DFT results

C10H4Cl2N4Te4 (P21/c)
functional: rVV10
average electron effective mass: 0.53 m_0

SrHOF (P63mc), applied [1-100]–[11-20] shear of +4.5%
functional: HSE
average electron effective mass: 0.50 m_0

ordered PbSr0.5Ca0.5Se2 (P2/m)
functional: GGA-PBEsol
average electron effective mass: 0.20 m_0

CaAl2Se2S2 (P-4)
functional: GGA-PBEsol
average electron effective mass: 0.29 m_0

KHCl2 (I4/mcm)
functional: HSE
average electron effective mass: 0.41 m_0

RhBiSe (P213), 3 GPa
functional: GGA-PBEsol
average electron effective mass: 0.35 m_0

ZrSe2O6 (P-3m1), -3% (0001) biaxial strain
functional: rev-vdW-DF2
average electron effective mass: 0.84 m_0

K2TlBr3 (Immm)
functional: GGA-PBEsol
remark: doubtful
average electron effective mass: 0.65 m_0

CCl3F3Si (C2/m), 3 GPa
functional: r²SCAN+D4
average electron effective mass: 1.58 m_0

ordered Sc0.4In0.2Ga0.4N (R3m)
functional: GGA-PBEsol
average electron effective mass: 0.32 m_0

CaOF (C2/m), +2.4% biaxial strain in the (001) plane
functional: r²SCAN+rVV10
average electron effective mass: 1.26 m_0

C11H20N2O3 (P1)
functional: r²SCAN+D3(BJ)
remark: doubtful
average electron effective mass: 4.28 m_0